Computed values

Q: What does r²SCAN give for Rb3Eu(BO3)2 in Pnnm?
A: The magnetization M is 0.50 Bohr magnetons per atom.

Task: estimate the r²SCAN result for Ti₂TaRu in P4/mmm, no. 123.
Answer: ΔEf -0.39 eV atom⁻¹